Computed values

r2SCAN+rVV10 run on Cu(111)/ZnO(10−10) stack (remark: this method failed a lab check: a work of adhesion's change between two substrates) finished: interfacial cleavage energy = 1.60 J m-2, effective work of adhesion min(W_sep, 2γ_metal) = 1.60 J m-2, Young's contact angle = 98.0 °
r2SCAN+rVV10 run on BaAg₅(11-21) grown on BeS(110) (remark: this method failed a lab check: work of separation) finished: work of separation (WoS) = 0.565 J m-2
r2SCAN+rVV10 run on Pm-3m NbIr3(110) on I4/mmm Bi2O2Se(103) (remark: this method failed a lab check: work of separation) finished: work of separation (WoS) = 2.41 J m-2
r2SCAN+rVV10 run on HfGeTe₄(010) grown on CuInS₂(110) finished: work of separation (WoS) = 0.339 J m-2, d_min (film–substrate) = 3.01 angstrom, interface dipole barrier = -0.545 eV
r2SCAN+rVV10 run on P213 CoSi(110) on F-43m ScPtSb(110) (remark: this method failed a lab check: work of separation) finished: work of separation (WoS) = 2.81 J m-2
r2SCAN+rVV10 run on Ge(100) grown on hexagonal CuAlO₂(10-10) finished: work of separation (WoS) = 0.686 J m-2, d_min (film–substrate) = 2.01 angstrom, interface dipole barrier = 0.311 eV
r2SCAN+rVV10 run on CaO(100) grown on NaF(100) finished: work of separation (WoS) = 0.286 J m-2, d_min (film–substrate) = 2.65 angstrom, interface dipole barrier = 0.392 eV
r2SCAN+rVV10 run on SrBi₂O₄(100) grown on Si(110) finished: work of separation (WoS) = 0.601 J m-2, d_min (film–substrate) = 1.65 angstrom, interface dipole barrier = -1.73 eV
r2SCAN+rVV10 run on Co₂MnGa(100) grown on LaSF(101), lattice match 2 (remark: this method failed a lab check: work of separation) finished: work of separation (WoS) = 1.88 J m-2
r2SCAN+rVV10 run on MoP₂(010) grown on MgF₂(110) (remark: this method failed a lab check: work of separation) finished: work of separation (WoS) = 0.261 J m-2
r2SCAN+rVV10 run on In(110) grown on Ag₂BaSnS₄(010), lattice match 3 (remark: this method failed a lab check: work of separation) finished: work of separation (WoS) = 0.488 J m-2
r2SCAN+rVV10 run on P63/mmc Zr(10-10) on C2/m ZnV2O6(001) (remark: this method failed a lab check: work of separation) finished: work of separation (WoS) = 4.12 J m-2
r2SCAN+rVV10 run on Ba₂ZnAs₂(110) grown on CuGaS₂(101) finished: work of separation (WoS) = 0.854 J m-2, d_min (film–substrate) = 2.32 angstrom, interface dipole barrier = -1.83 eV
r2SCAN+rVV10 run on InTe(110) grown on BaAgP(10-12), lattice match 4 (remark: this method failed a lab check: work of separation) finished: work of separation (WoS) = 1.09 J m-2
r2SCAN+rVV10 run on Ag₂O₃(010) grown on MoSe₂(0001) finished: work of separation (WoS) = 0.617 J m-2, d_min (film–substrate) = 1.69 angstrom, interface dipole barrier = 1.42 eV
r2SCAN+rVV10 run on HfSe₃(001) grown on Al₄CO₄(110) finished: work of separation (WoS) = 0.255 J m-2, d_min (film–substrate) = 2.79 angstrom, interface dipole barrier = -0.650 eV
r2SCAN+rVV10 run on YbSi₂(11-20) grown on cubic TaN(100) finished: work of separation (WoS) = 1.76 J m-2, d_min (film–substrate) = 2.58 angstrom, ΔΦ (film relative to the substrate) = 1.02 eV
r2SCAN+rVV10 run on K₂Se(110) grown on FeP₂(010) finished: work of separation (WoS) = 0.564 J m-2, d_min (film–substrate) = 2.30 angstrom, interface dipole barrier = -2.88 eV
r2SCAN+rVV10 run on P4/nmm BiOI(001) on P-3m1 La2O3(0001) finished: work of separation (WoS) = 0.276 J m-2, d_min (film–substrate) = 3.30 angstrom, interface dipole barrier = -0.0563 eV
r2SCAN+rVV10 run on P6/mmm ZrB2(11-20) on I4/m Nb5Se4(110) finished: work of separation (WoS) = 2.22 J m-2, d_min (film–substrate) = 2.23 angstrom, ΔΦ (film relative to the substrate) = 0.337 eV
r2SCAN+rVV10 run on YCu₅(10-10) grown on MoP₂(010) finished: work of separation (WoS) = 2.74 J m-2, d_min (film–substrate) = 2.10 angstrom, ΔΦ (film relative to the substrate) = -1.53 eV
r2SCAN+rVV10 run on P42/nmc ZrO2(100) on P-4m2 InGaAs2(100) [zincblende (110)] finished: work of separation (WoS) = 0.754 J m-2, d_min (film–substrate) = 1.82 angstrom, interface dipole barrier = -1.41 eV
r2SCAN+rVV10 run on AlInP₂(100) [zincblende (110)] grown on Ge(110) finished: work of separation (WoS) = 2.25 J m-2, d_min (film–substrate) = 2.36 angstrom, interface dipole barrier = -0.159 eV
r2SCAN+rVV10 run on P42/mnm CoF2(110) on P42/mnm MnF2(110) finished: work of separation (WoS) = 1.51 J m-2, d_min (film–substrate) = 1.97 angstrom, interface dipole barrier = 0.229 eV